DFT results

With ωB97M-V/SMD//B3LYP-D4 with no outer waters, we obtain for HCl(aq) (singlet) a minimum donor-atom IAO partial charge of -0.25 e and an IAO partial charge of the most positively charged hydrogen atom of 0.247 e.
With DFT-r2SCAN, we obtain for wurtzite GaN with Sc on 25% of the cation sites ((0001) film at +3% biaxial strain, one quasi-random Ga36Sc12N48 cell) (remark: the same calculation in r2SCAN+rVV10 missed its lab check) an ordinary component of the high-frequency dielectric tensor, E ⊥ c of 5.86 and an electronic contribution-only relative permittivity ε∞,33, 3 ∥ c of 5.93.
With PW6B95-D3(BJ)//ωB97X-D3(BJ), we obtain for the formation of HfCl3 and SiCl4 from HfCl4 and SiCl3 via gas-phase abstraction (remark: the same calculation in ωB97M-V missed its lab check on activation energies; the saddle lies below the separated products; strong spin-orbit coupling is left out) an activation enthalpy at 298 K relative to the separated reactants on the doublet surface of 20.9 kJ mol⁻¹.
With ωB97M-V//ωB97X-D3(BJ), we obtain for gaseous Rh(PMe3) (name: (trimethylphosphine)rhodium) (remark: not checked against measurements; unsure, as CCSD(T) disagrees; more diffuse functions might bind the anion more; the ion is at best metastable) an EA_ad of -0.02 eV and an anion VDE of 0.12 eV.
Calculations on gaseous SiOF(OH) (name: fluoro(hydroxo)oxosilicon) with binary-encounter-Bethe (BEB) theory on Hartree-Fock orbitals with an ωB97M-V threshold (remark: not checked against measurements) yield a maximum of the total ionization cross section σ_ion(E) for electron collisions of 6.46 Å² and a position of the maximum in the electron ionisation cross-section of 98 eV.
Calculations on the conversion of adsorbed CHCHCHCHCO and adsorbed oxygen into adsorbed CCHCHCHCO and adsorbed OH on Rh(111) with optB88-vdW//rev-vdW-DF2 (remark: the same calculation in rev-vdW-DF2 missed its lab check) yield an activation barrier from reactants adsorbed at infinite separation of 1.53 eV.
With HSE06 on r2SCAN geometries, we obtain for Si3N4 (space group P63/m) (β-Si3N4-type structure, in compression along [0001], other stresses relaxed) (remark: not checked against measurements; in r2SCAN an instability sets in before the peak) a compressive strength of the perfect crystal (estimated at the strain of the r²SCAN stress peak) of 267.9 GPa.
With r2SCAN+rVV10, we obtain for the polar Pca2₁ phase of ZrO2 with 3.12 cat.% Mg and compensating vacancies on 1.56% of O sites (epitaxial constraint: polar phase (111), biaxial strain +2%, orientation of lowest energy for this phase, 1 SQS, Zr31MgO63) (remark: not checked against measurements) a shortest cell edge in the pseudocubic setting of 5.103 angstrom, a second-longest pseudocubic lattice parameter of 5.121 angstrom and a longest pseudocubic axis of 5.311 angstrom.
With r2SCAN on r2SCAN+rVV10 geometries, we obtain for a substrate-free ZrO2 film with a thickness of 5 cation layers, cut parallel to the (111) plane of the polar Pca21 crystal ([001] polar axis, 1 N per 46 Å² cell replacing O on the positive side, each paired with one H⁺ added to the negative side) (remark: not checked against measurements; sensitive to the arrangement of H) a vacuum level of the positively polarized surface relative to the negatively polarized surface of 0.41 eV.
With DFT (LDA), we obtain for the polar Pca2₁ phase of ZrO2 with 3.12 cat.% Zn and compensating vacancies on 1.56% of O sites ((111) film, 0% biaxial strain, Zr31ZnO63 SQS cell, single domain, axis 1 = long axis, axis 3 ∥ P (fluorite reference)) (remark: not checked against measurements) an elastic stiffness coefficient c44 (Voigt notation) of 79 GPa, an elastic stiffness coefficient c55 (Voigt notation) of 82 GPa and an elastic stiffness coefficient c66 (Voigt notation) of 116 GPa.
With r2SCAN+rVV10, we obtain for the reaction Si-O + H2O → Si-OH + H-O of one molecule with one Si-O bond in amorphous Si36O75H6 cell representing SiO2 with one OH per six silicon atoms (for cleavage of one 1.64 Å bond selected for a low transition-state energy, where the attacked Si has 4 O neighbors and the departing O has 2 Si neighbors, with an Si–O–Si angle of 120°) (remark: barely checked against measurements; the glass is a bond-switching model; probably about 0.2 eV too low, to judge by coupled cluster on molecules) an ETS (vs. free gas + empty glass) of 0.32 eV and an E_act with respect to the molecule's most favorable state next to the bond of 0.89 eV.
With DFT-r2SCAN, we obtain for Sr2Pt2Cd (space group Immm, orthorhombic) (r2SCAN-relaxed structure, a < b < c) an a-axis ρ₀λ figure of merit in the constant-mean-free-path approximation of 13.2 ×10⁻¹⁶ Ω m², a ρλ along the b axis at constant λ of 14.5 ×10⁻¹⁶ Ω m², a ρλ along the c axis at constant λ of 24.6 ×10⁻¹⁶ Ω m² and a resistivity × mean free path (constant MFP, based on direction-averaged conductivity) of 16.2 ×10⁻¹⁶ Ω m².
With CCSD(T)//ωB97X-D3(BJ), we obtain for the gas-phase reaction Al(CH3)3 + cyclo[NHSiH2NHSiH2] → Al(cyclo[NSiH2NHSiH2])(CH3)2 + CH4 (second reactant: a molecular model of a silazane ring of two Si; surface modeled: silicon nitride) (remark: not checked against measurements; a structure keeps a stray imaginary mode) a ΔrH(298 K) of -127.1 kJ mol⁻¹.
Calculations on the AlCl(NiPr2) + Cl⁺ + 2e⁻ channel in the electron ionization of gas-phase AlCl2(NiPr2) with B2GP-PLYP-D3(BJ)//ωB97X-D3(BJ) (remark: not checked against measurements) yield a 0 K thermochemical limit for the reaction of 17.94 eV.
With HSE06 on r2SCAN geometries, we obtain for an O atom (bonded to 1 Ga and 3 Zn at 1.86 to 2.10 Å) in amorphous indium gallium zinc oxide with an atomic ratio of In:Ga:Zn = 1:1:4 (undefected host, quenched structure no. 2) (remark: such values missed their lab check; a learned potential made the glass; the sign means little, as η is near 1) a ¹⁷O quadrupolar coupling constant C_Q of -2.82 MHz.
Calculations on Cl_O in amorphous In-Zn oxide (In:Zn = 5:1) (on a threefold O site with In neighbors at 2.04, 2.07 and 2.11 Å in the pristine host, Fermi energy at the conduction band edge, with respect to ½Cl2 and ½O2) with DFT-HSE06 (remark: a learned potential made the glass; not checked against measurements; one site in one model) yield a formation energy in charge state +1 of 1.02 eV and a formation energy in charge state -1 of 4.54 eV.